Calculated properties

Ru (ruthenium) in P6_3/mmc, randomly placed S atoms on Ru sites, defect-to-lattice-site ratio 3.1:100 by r²SCAN on PBEsol geometries -> density of states at the Fermi level 0.79 states/(eV atom)
VSi2 in P6222, randomly placed interstitial O atoms, 12.2 per 100 lattice sites, begun with parallel moments by r²SCAN on PBEsol geometries (remark: the interstitials may not be on their most stable site; this functional tends to overestimate metals' moments) -> density of states at the Fermi level 0.36 states/(eV atom)
a-Ti30Al45N25, melt-and-quench method by r²SCAN on PBEsol geometries (remark: its elements have begun to separate, so it may depend on the cell's size; a learned potential made the glass) -> density of states at the Fermi level 0.44 states/(eV atom)
Cu3Al in Pmmn, free-standing 0.94 nm diameter [100] nanowire, 24-atom periodic unit of composition Al6Cu18, a shorter than b by PBEsol on rescaled r²SCAN geometries -> density of states at the Fermi level 0.323 states/(eV atom)